Computed values

RPBE//rev-vdW-DF2 gives the reaction Ru(CH2CHCHCH2)(CO)3* → Ru(CO)3* + CH2CHCHCH2* on Ru(0001) precovered with 10.1 O per nm² (1.59 nm² cell) (remark: the barrier may be too high, as the path starts above the reactants' lowest state; only an estimate, as no saddle converged; the top lies below the separated reactants or products) an E_a,app (from the gas-phase reactant) of 0.94 eV and a change in transition-state energy from the clean surface, with both energies relative to the gas of 2.25 eV.
RPBE//rev-vdW-DF2 gives CH3CH2I* → C2H5* + I* on Mo(110) precovered with 1.8 CH2CHCHCH2/nm² (lateral cell area: 1.12 nm²) (remark: the layer has a lower arrangement that the search missed; any barrier to entering the layer is left out; the saddle is mainly another motion than the bond's breaking; further bonds break past the saddle) an E_a,app (from the gas-phase reactant) of -0.08 eV.